Computed values

| Formula | Case | Functional | Remark | Result |
|---|---|---|---|---|
| bare TaN(100), cubic phase, distorted | (cyclopentadienyl)trimethoxohafnium adsorbed, surface cell area 1.54 nm² | transition-state theory on optB88-vdW//r²SCAN+rVV10 | not checked against measurements; a structure isn't fully relaxed; its electronic state is in doubt; the ideal slab's distortion is peculiar to this cell | activation energy for molecular desorption from the Arrhenius equation at 250 °C 4.07 eV; log10(k$_{des}$/s⁻¹) for molecular desorption at 150 °C -24.9; log10(k$_{des}$/s⁻¹) for molecular desorption at 250 °C -15.7; log10(k$_{des}$/s⁻¹) for molecular desorption at 350 °C -9.4; log10(k$_{des}$/s⁻¹) for molecular desorption at 450 °C -4.9 |
| pristine Si–Co–Si trilayer-terminated CoSi$_2$(111) | RuO4 adsorbed, surface cell area 1.10 nm² | transition-state theory on r²SCAN+rVV10 | not checked against measurements | activation energy for molecular desorption from the Arrhenius equation at 250 °C 5.88 eV; log10(A$_{des}$ / s⁻¹) for molecular desorption at 250 °C 17.8; log10(k$_{des}$/s⁻¹) for molecular desorption at 150 °C -52.3; log10(k$_{des}$/s⁻¹) for molecular desorption at 250 °C -38.9; log10(k$_{des}$/s⁻¹) for molecular desorption at 350 °C -29.8; log10(k$_{des}$/s⁻¹) for molecular desorption at 450 °C -23.3 |